formula, case, method, remark, result
"TiN(111) capped by 1 ML O in the next-layer N positions, with one in three O bearing H", "reaction C5H13O3Si* + H2O → C5H14O3Si + OH* at a full inhibitor layer of trimethoxy(propyl)silane (bound by Si(nPr)(OMe)3 + H* → SiC5H13O2* + CH4O; 1.8 per nm²), cell footprint 1.62 nm²", r2SCAN+rVV10, -, "H-O distance at the transition state (a bond that the reaction forms) 1.28 Å; O-H distance at the transition state (a bond that the reaction breaks) 1.07 Å; O-Ti distance at the transition state (a bond that the reaction breaks, shortest of 3) 2.11 Å; O-Ti distance at the transition state (a bond that the reaction breaks, longest of 3) 3.46 Å; lower bound on the transition state's imaginary frequency 131 cm-1; zero-point correction to the transition-state energy (relative to the separated reactants) 0.04 eV"
Si0.5Ge0.5(100)(2×1) at 1 ML H coverage (one H on each dimer atom), "reaction Si-H* + RuO4 → Si-(RuO4·H)*, cell footprint 1.22 nm²", r2SCAN+rVV10, one random arrangement of the alloy, H-O distance at the transition state (a bond that the reaction forms) 2.21 Å; O-Si distance at the transition state (a bond that the reaction forms) 2.21 Å; Si-H distance at the transition state (a bond that the reaction breaks) 1.50 Å; lower bound on the transition state's imaginary frequency 109 cm-1; zero-point correction to the transition-state energy (relative to the separated reactants) -0.02 eV
β-Si3N4(0001) with 6.0 Cl and 6.0 NH per nm², "reaction N-H* + RuO4 → N-RuO3(OH)*, 1.50 nm² cell", r2SCAN+rVV10, -, H-O distance at the transition state (a bond that the reaction forms) 0.99 Å; Ru-N distance at the transition state (a bond that the reaction forms) 2.75 Å; N-H distance at the transition state (a bond that the reaction breaks) 1.86 Å; lower bound on the transition state's imaginary frequency 135 cm-1
"disordered RuO2/Ru(0001) with 3.8 OH nm⁻², a stand-in for ruthenium's native oxide", "reaction hexyne → C6H9* + H* (by C-H scission; hexyne = 3-hexyne), cell footprint 1.57 nm²", r2SCAN+rVV10, one patch of a glass that a learned potential made, H-O distance at the transition state (a bond that the reaction forms) 1.16 Å; C-H distance at the transition state (a bond that the reaction breaks) 1.45 Å; lower bound on the transition state's imaginary frequency 1393 cm-1
product state of O-H* + CoCp2 → O-Co(C5H5)* + CpH on a-HfO2 at 6.7 OH nm⁻², "reaction Co(C5H5)* + H2 → CoH(C5H5)* + H* (with that H on an atom that held the fragment), cell footprint 1.19 nm²", r2SCAN+rVV10, one patch of a glass that a learned potential made; the precursor's own reaction is doubtful; the reference surface relaxed to a lower form, H-O distance at the transition state (a bond that the reaction forms) 1.46 Å; Co-H distance at the transition state (a bond that the reaction forms) 1.57 Å; H-H distance at the transition state (a bond that the reaction breaks) 0.92 Å; lower bound on the transition state's imaginary frequency 333 cm-1
"SiO2(101) (α-cristobalite, 4.9 Si-H/nm²)", "reaction Si-H* + RuO4 → Si-(RuO4·H)*, cell footprint 1.63 nm²", r2SCAN+rVV10, -, H-O distance at the transition state (a bond that the reaction forms) 1.52 Å; O-Si distance at the transition state (a bond that the reaction forms) 2.38 Å; Si-H distance at the transition state (a bond that the reaction breaks) 1.59 Å; lower bound on the transition state's imaginary frequency 409 cm-1; zero-point correction to the transition-state energy (relative to the separated reactants) -0.05 eV
bare W(110) surface, "reaction C4H11O3Si* + H2 → Si(nBu)(OH)3 + H* at a full inhibitor layer of butyltrihydroxysilane (bound by Si(nBu)(OH)3 → SiC4H11O3* + ½ H2; 5.4 per nm²), cell footprint 1.48 nm²", r2SCAN+rVV10, -, "H-O distance at the transition state (a bond that the reaction forms) 1.21 Å; H-H distance at the transition state (a bond that the reaction breaks) 1.87 Å; Si-W distance at the transition state (a bond that the reaction breaks) 3.25 Å; O-W distance at the transition state (a bond that the reaction breaks, shortest of 3) 2.23 Å; O-W distance at the transition state (a bond that the reaction breaks, longest of 3) 2.79 Å; lower bound on the transition state's imaginary frequency 1036 cm-1"
"amorphous TiO2 with 4.1 OH per nm², carrying the product of O-H* + Ru(cymene)(chd) → O-Ru(cymene)(chd·H)*", "reaction Ru(cymene)(chd·H)* + H2 → RuH(cymene)(chd·H)* + H* (with that H on an atom that held the fragment, and then RuC16H24 leaves to the gas), 1.46 nm² cell", r2SCAN+rVV10, one patch of a glass that a learned potential made, H-O distance at the transition state (a bond that the reaction forms) 2.11 Å; Ru-H distance at the transition state (a bond that the reaction forms) 2.26 Å; H-H distance at the transition state (a bond that the reaction breaks) 0.76 Å; lower bound on the transition state's imaginary frequency 245 cm-1
"wurtzite CoO(0001) with 5.7 bridging OH per nm² (a model of cobalt's native oxide), carrying the product of MoO2Cl2 → MoO2Cl* + Cl*", "reaction MoO2Cl* + H2 → MoHOCl(OH)*, 1.40 nm² cell", r2SCAN+rVV10, other bonds change too, H-O distance at the transition state (a bond that the reaction forms) 1.26 Å; Mo-H distance at the transition state (a bond that the reaction forms) 1.94 Å; H-H distance at the transition state (a bond that the reaction breaks) 1.03 Å; lower bound on the transition state's imaginary frequency 1462 cm-1
"amorphous WO3 with 4.1 OH per nm² (a model of tungsten's native oxide), carrying the product of Mo(C6H6)2 → Mo(C6H6)* + C6H6", "reaction Mo(C6H6)* + H2 → MoH(C6H6)* + H* (with that H on an atom that held the fragment), cell footprint 1.46 nm²", r2SCAN+rVV10, its electronic state is in doubt; one patch of a glass that a learned potential made; the precursor's own reaction is doubtful, H-O distance at the transition state (a bond that the reaction forms) 1.35 Å; Mo-H distance at the transition state (a bond that the reaction forms) 1.83 Å; H-H distance at the transition state (a bond that the reaction breaks) 0.95 Å; lower bound on the transition state's imaginary frequency 847 cm-1
bare Cu(111), "reaction C3H7O* + H2 → iPrOH + H* at a full inhibitor layer of isopropanol (bound by iPrOH → C3H7O* + ½ H2; 3.4 per nm²), 1.48 nm² cell", r2SCAN+rVV10, -, "H-O distance at the transition state (a bond that the reaction forms) 1.33 Å; H-H distance at the transition state (a bond that the reaction breaks) 0.95 Å; O-Cu distance at the transition state (a bond that the reaction breaks, shortest of 3) 2.07 Å; O-Cu distance at the transition state (a bond that the reaction breaks, longest of 3) 2.89 Å; lower bound on the transition state's imaginary frequency 849 cm-1; zero-point correction to the transition-state energy (relative to the separated reactants) 0.07 eV"
"amorphous Si2N2O (1.7 NH2/nm², 3.4 OH/nm², 3.4 NH/nm²)", "reaction N-H* + Hf(MeCp)2Me(OMe) → N-Hf(MeCp)2Me* + MeOH (Hf(MeCp)2Me(OMe) = methoxo(methyl)bis(methylcyclopentadienyl)hafnium), cell footprint 1.18 nm²", r2SCAN+rVV10, one patch of a glass that a learned potential made; the slab has a lower form, H-O distance at the transition state (a bond that the reaction forms) 1.17 Å; Hf-N distance at the transition state (a bond that the reaction forms) 2.35 Å; N-H distance at the transition state (a bond that the reaction breaks) 1.30 Å; lower bound on the transition state's imaginary frequency 586 cm-1
(3 OH + 1 H2O) per 4 top Ga atoms on GaN(0001), "reaction MoF6 → MoF5* + F*, cell footprint 1.05 nm²", r2SCAN+rVV10, other bonds change too; the polar slab has an unscreened field; the saddle may be that of another motion; the slab has a lower form, H-O distance at the transition state (a bond that the reaction breaks) 1.03 Å; lower bound on the transition state's imaginary frequency 45 cm-1
bare Co(0001) surface, "reaction C5H7O2* + H2O → Hacac + OH* at a full inhibitor layer of acetylacetone (enol) (bound by Hacac → C5H7O2* + ½ H2; 2.7 per nm²), cell footprint 1.47 nm²", r2SCAN+rVV10, -, "H-O distance at the transition state (a bond that the reaction forms) 1.19 Å; O-H distance at the transition state (a bond that the reaction breaks) 1.23 Å; C-Co distance at the transition state (a bond that the reaction breaks, shortest of 4) 2.06 Å; C-Co distance at the transition state (a bond that the reaction breaks, longest of 4) 2.70 Å; O-Co distance at the transition state (a bond that the reaction breaks, shortest of 5) 2.05 Å; O-Co distance at the transition state (a bond that the reaction breaks, longest of 5) 2.77 Å"
"amorphous Al2O3 with 7.2 OH per nm², carrying the product of O-H* + CoCp(CO)2 → O-Co(CO)2* + CpH", "reaction Co(CO)2* + H2 → CoH(CO)2* + H* (with that H on an atom that held the fragment), 1.11 nm² cell", r2SCAN+rVV10, one patch of a glass that a learned potential made; the slab has a lower form, H-O distance at the transition state (a bond that the reaction forms) 1.53 Å; Co-H distance at the transition state (a bond that the reaction forms) 1.65 Å; H-H distance at the transition state (a bond that the reaction breaks) 0.88 Å; lower bound on the transition state's imaginary frequency 379 cm-1
"AlN(0001), with NH2 on three in four of the top Al atoms and NH3 on the rest, carrying the product of N-H* + MoO2(acac)2 → N-MoO(OH)(acac)2*", "reaction MoO(OH)(acac)2* + H2 → MoHO(acac)2* + H2O, cell footprint 1.00 nm²", r2SCAN+rVV10, the polar slab has an unscreened field; the precursor's own reaction is doubtful; the reference surface relaxed to a lower form, H-O distance at the transition state (a bond that the reaction forms) 1.32 Å; Mo-H distance at the transition state (a bond that the reaction forms) 2.03 Å; H-H distance at the transition state (a bond that the reaction breaks) 0.91 Å; lower bound on the transition state's imaginary frequency 857 cm-1
(2×1)-reconstructed Si(100) with each dimer capped by one NH2 and one H (NH2 groups all on the same side of the row), "reaction N-H* + RuO4 → N-RuO3(OH)*, cell footprint 1.18 nm²", r2SCAN+rVV10, -, H-O distance at the transition state (a bond that the reaction forms) 1.12 Å; Ru-N distance at the transition state (a bond that the reaction forms) 2.51 Å; N-H distance at the transition state (a bond that the reaction breaks) 1.39 Å; lower bound on the transition state's imaginary frequency 923 cm-1